Task: estimate the HSE06 hybrid DFT result for Rb₃NbF₇ in Cm.
Answer: calculated band gap 2.19 eV

Q: What does HSE06 hybrid DFT give for AgBSe₂ in C2/c?
A: The calculated band gap is 1.93 eV.

Q: What does HSE06 hybrid DFT give for CoPaNpS₄ in P1̄?
A: The calculated band gap is 0.92 eV.

Task: estimate the r2SCAN meta-GGA result for CoRu₃ in P6̄m2.
Answer: calculated band gap 0.00 eV